Calculated properties

formula; space group; case; theory; result
Ta2WO3 (tantalum tungsten oxide); P4/mmm; (001) slab; r2SCAN; surface energy 1.87 J m-2
Tl2Mg7Zn15Te24; P1; -; HSEsol; heat of formation -0.63 eV per atom
Pt3Ga2GeSi3; Pmmn; -; r2SCAN; bulk elastic modulus 150 GPa
Ni2SbAs; Pmmn; -; r2SCAN; heat of formation -0.26 eV per atom